formula	symmetry	system	method	remark	surface energy γ [J/m2]
Cs2AgAuCl2Br4(100)	I4/mmm	7.5 Å film	PET-OMat-S+D3(BJ) (machine-learned potential)	-	0.21
SrPb2F6	Immm	(001) surface, 18.6 Å film	SevenNet-l3i5+D3(BJ) (machine-learned potential)	-	0.46
hafnium aluminum nitride (Hf6AlN)	R-3	(11-20) surface plane, 4.1 Å film	PET-OMAD-S (machine-learned potential)	-	1.97
gold cobalt sulfide (AuCoS2)	P2/c	(010) surface plane, 9.9 Å film	DFT (PBEsol)	-	0.71
nickel gallium sulfide (Ni2GaS3)	Cc	(010) surface plane, 16.2 Å film	HSE06 hybrid DFT	doubtful: it includes the strain energy of another functional's geometry	0.36
intermetallic CoAg3Al3(11-20)	R3m	5.7 Å film	DFT (PBEsol)	-	1.15
titanium antimonide (Ti3Sb)	I4/mcm	(101) surface plane, 7.0 Å film	r2SCAN meta-GGA	-	1.61
Ta2Co2AlSb	I-42d	(110) surface, 10.2 Å film	r2SCAN+rVV10	doubtful: it includes the strain energy of another functional's geometry	2.76
TiCoNi2Si2	P21/m	(001) surface, 13.9 Å film	HISS	doubtful: it includes the strain energy of another functional's geometry	2.73
intermetallic La2Rh2Ga(110)	Cmce	5.1 Å film	DFT (PBEsol)	-	1.19
TiIrCoGe	I-4m2	(100) surface, 5.8 Å film	r2SCAN+rVV10	-	2.68
intermetallic NbSn2(101)	I4/mcm	4.3 Å film	r2SCAN meta-GGA	-	0.89
intermetallic ScHfAu4(010)	C2/m	7.0 Å film	r2SCAN meta-GGA	-	1.90
intermetallic Pd5Cu4(110)	I4/mmm	22.7 Å film	DFT (PBEsol)	-	1.83
intermetallic MoNi2Zn(110)	P4/mmm	11.1 Å film	HSE06 hybrid DFT	doubtful: it includes the strain energy of another functional's geometry	2.25
francium scandium selenide (FrScSe2)	P63/mmc	(11-20) surface plane, 8.0 Å film	r2SCAN meta-GGA	-	0.32
In2PSb(010)	Cm	6.6 Å film	HISS+SOC	doubtful: it includes the strain energy of another functional's geometry	0.60
intermetallic Ta2WMo2(010)	Fmm2	9.1 Å film	optB88-vdW	doubtful: it includes the strain energy of another functional's geometry	2.84
potassium indium telluride (KInTe2)	I4/mcm	(100) surface plane, 12.8 Å film	r2SCAN meta-GGA	-	0.20
HfZr2Cu	P4/mmm	(110) surface, 6.7 Å film	DFT (PBEsol)	-	1.87
intermetallic Ta8W(100)	I4/mmm	19.6 Å film	PET-OMAD-S (machine-learned potential)	-	2.70
intermetallic SrZnGa2(001)	Cmcm	6.7 Å film	HSE06 hybrid DFT	doubtful: it includes the strain energy of another functional's geometry	0.58
intermetallic Pd3Bi(100)	Pmma	21.1 Å film	AM05	doubtful: it includes the strain energy of another functional's geometry	1.08
Cd4HgS4Te	Imm2	(100) surface, 8.5 Å film	HSEsol	doubtful: it includes the strain energy of another functional's geometry	0.34